DFT results

Formula; Space group; Method; Remark; Result
KIr4Al3Sn; P4/nmm; r2SCAN+rVV10; -; "rigidity modulus 46 GPa; Young's modulus E 112 GPa"
ZnSnF6; R-3; evGW0 from r2SCAN; -; lowest direct quasiparticle bandgap at the evGW₀ level 9.06 eV
HfSnS4; P2/c; HSE06+D3; -; formation energy -1.09 eV per atom
orthorhombic Ti₂Cd₂B₃ (010); Cmcm; r2SCAN meta-GGA; on (010), next to Cd; "r2SCAN E_act for surface dissociation of H₂ (gas-phase initial state) 1.24 eV; dissociative chemisorption energy of H₂ with fragments on neighbouring sites at the r²SCAN level 0.77 eV; H₂ dissociation TS energy (r2SCAN) 1.24 eV"
tetragonal CoNi₄Be₂Bi; P4/nmm; r2SCAN meta-GGA; -; net spin moment 0.00 Bohr magnetons per atom
rhombohedral Sr₇Nb₆O₂₁; R3̄; r2SCAN meta-GGA; -; net spin moment 0.00 Bohr magnetons per atom
rhombohedral KLa₃NiPtTe₃; R3̄m; r2SCAN+D4; -; "mass per unit volume 6.48 g cm⁻³; decomposition energy (negative if stable) 74 meV atom⁻¹; total DOS at the Fermi energy 0.43 per eV per atom"
tetragonal SrTi₈NbGa₂₆AlO₅ (001); I4mm; r2SCAN meta-GGA; -; γ_surf 0.38 J m-2